With r2SCAN with spin–orbit coupling, we obtain for triclinic BaSiB2Se6 (space group P1) a valence-band spin splitting Δ_v of 9 meV, a VB spin-splitting coefficient α of 0.20 eV Å, a conduction-band spin splitting of 0.00 meV and a linear spin-splitting coefficient of the conduction band of 0.07 eV Å. Calculations on Sr3Ge2Si2 (space group Immm) with r2SCAN yield an elastic shear modulus of 33.0 GPa, a modulus of elasticity of 80.3 GPa, a negative ratio of transverse to axial strain of 0.22, a volumetric mass density of 4.21 g/cm3, a hydrostatic bulk modulus of 47.4 GPa and a universal anisotropy index A^U of 0.15. With r2SCAN, we obtain for monoclinic Y3Sc2S7 (space group C2/m) an Y 4d partial density of states at the Fermi level per eV per Y atom of 0.19, a Sc 3d partial density of states at the Fermi level per eV per Sc atom of 0.32 and a S 3p partial density of states at the Fermi level per eV per S atom of 0.019. Calculations on tetragonal Ga2GeTe4 (space group I-42m) with r2SCAN+rVV10 yield a real part of the relative permittivity at 633 nm of 13 and an Im(ε) at 633 nm of 6.9. Calculations on monoclinic PtSi2 (space group C2/m) with r2SCAN (remark: metallic, and in good metals electrons carry most of the heat) yield a Pugh ratio (K/G) of 2.83, a longitudinal sound velocity v_L of 5.17 km s⁻¹, a shear wave velocity of 2.53 km s⁻¹, a Debye-averaged speed of sound of 2.84 km s⁻¹, a Debye temperature of 338 K and a minimum lattice contribution to the thermal conductivity of 0.91 W/mK. Calculations on rhombohedral Rh2AuGe4 (space group R-3m) with r2SCAN yield a real part of the relative permittivity at 633 nm of -2.8 and an Im(ε) at 633 nm of 15. With r2SCAN, we obtain for Zr6AgAu (space group I4/mmm) a bulk modulus K of 110 GPa. Calculations on monoclinic La2C2F (space group C2/c) with r2SCAN yield a C_abs/V of a small sphere in water (400–700 nm) of 29 μm²/μm³ and a C_abs/V of a small sphere in water (700–1350 nm) of 7.6 μm²/μm³.